Simulation summary

monoclinic Sn₂PtLa in P2₁/m, Sn-site Bi (site 1 of 3), substituted fraction x = 1/16
functional: DFT-HSE06
density of states within about 0.4 eV of the Fermi level: 0.282 states/eV per atom

tetragonal ZnCa₄Ba in P4/mmm
functional: DFT-PBEsol
volume: 37.0 Å³ per atom

antifluorite K₂Po, (111) surface, film thickness 4.8 Å
functional: r2SCAN+D4
remark: doubtful: it includes the strain energy of another functional's geometry
surface energy: 0.17 J/m²

tetragonal Al₅Ni₂Co₂Ru in P4mm
functional: MACE-MPA-0 (machine-learned potential)
volume: 12.2 Å³ per atom

CaMoO3 in Pnma, Ta substituting for Mo, 1 in 8
functional: HISS
density of states within about 0.4 eV of the Fermi level: 0.083 states/eV per atom

tetragonal BiSr₂F₂ in I4/mmm, neutral vacancy on the Bi sublattice, supercell of 25 atoms
functional: DFT-HSE06
density of states within about 0.4 eV of the Fermi level: 0.204 states/eV per atom

SrPb3Zr4Se12 in Pm
functional: DFT-PBEsol
energy of formation: -1.14 eV per atom

tetragonal AlAu₅Mg in P4/mmm, neutral Au-on-Mg antisite defect, 28-atom host supercell, chemical potentials taken from the elemental phases
functional: DFT-r2SCAN
remark: doubtful
defect formation energy: 1.72 eV